formula, space group, theory, C44 [GPa], polycrystalline Poisson's ratio ν (Hill average), "speed of sound (longitudinal, polycrystalline) [km s⁻¹]", transverse elastic wave velocity in the polycrystal [km s⁻¹], Debye temperature (elastic) [K]
rhombohedral In₄Ni₂Mg, "R-3m, no. 166", MACE-MPA-0 (machine-learned potential), 24.76, 0.297, 3.627, 1.949, 233.3
trigonal SnInSb, "P3m1, no. 156", SevenNet-l3i5 (machine-learned potential), 16.14, 0.340, 2.615, 1.289, 137.3